Within r2SCAN, Nb2V3Si in R-3m, rhombohedral is found to have a states at the Fermi level of 0.83 per eV per atom.
Within r2SCAN, La12Co6Si in Im-3, cubic is found to have an electrons per atom (filled shells, Si 3p) of 3.1 and a band centre from the Fermi level (filled shells, Si 3p) of -1.63 eV.